Crystal	Symmetry	Theory	Result
Cs₂Fe₃NaO₆	#5	the learned potential PET-OMATPES (at r2SCAN's structures)	E_f (MLIP) -1.685 eV per atom; ML-potential energy above hull E_hull (own composition excluded from the hull) 24 meV atom⁻¹; MLIP pressure at the DFT cell 3.3 GPa
CoCu₂O₄	#2	the learned potential PET-OMATPES (at r2SCANh's structures)	E_f (MLIP) -0.937 eV per atom; MLIP pressure at the DFT cell 2.4 GPa
HfRuSi	#189	the learned potential PET-MAD (at r2SCAN's structures)	E_f (MLIP) -0.992 eV per atom; MLIP energy relative to the mixture or to the other trial -114 meV atom⁻¹; MLIP pressure at the DFT cell 0.0 GPa
Ni₄Si₇Y₄	#63	the learned potential PET-OMATPES (at r2SCAN's structures)	E_f (MLIP) -0.849 eV per atom; MLIP energy relative to the mixture or to the other trial 35 meV atom⁻¹; MLIP pressure at the DFT cell -0.1 GPa
Hf3Ni3Sb4	I-43d	the learned potential PET-OMATPES (at r2SCAN's structures)	E_f (MLIP) -0.586 eV per atom; MLIP energy relative to the mixture or to the other trial 52 meV atom⁻¹; MLIP pressure at the DFT cell -0.4 GPa